DFT results

Formula & System & Functional & Center–ligand internuclear distance R(V–H) [Å] & Shortest distance from the central vanadium atom to a ligand nitrogen atom [Å] & Longest V–N distance from the central atom to a ligand [Å] & Narrowest H–V–N angle [°] & ∠(H–V–N)_max [°] & N-V-N bond angle (min.) [°] \\
\hline
gaseous VH(NHMe)3 & name: hydridotris(methylamido)vanadium & ωB97X-D3(BJ) & 1.653 & 1.828 & 1.837 & 105 & 108 & 109 \\